DFT results

Within r²SCAN+rVV10, the band of the Mo-O stretch of O bonded to Mo and Si (mixed with the Si-O stretch of O bonded to Mo and Si; bend of OH bonded to Si; one mode per cell) at the reacting site after the step O-H* + MoCl5 → O-MoCl4* + HCl on hydroxylated (101) face of α-cristobalite SiO$_{2}$ with 4.9 OH nm⁻² present as single silanols (cell area 1.6 nm²) (remark: such values missed their lab check in r2SCAN+rVV10; the product may have lower forms) is found to have a harmonic wavenumber of 961 cm-1.